With BEEF-vdW, we obtain for the (11-20) surface of Ru2PtAg [R3m] (6.8 Å film) a mean density of states in a window of roughly ±0.2 eV centred on E$_F$ of 1.231 states/eV per atom.